First-principles data

When the (10-10) face of NbCo (space group P6_3/mmc) (d_slab = 4.3 Å) is calculated with DFT-PBEsol, the surface energy is 3.00 J m-2.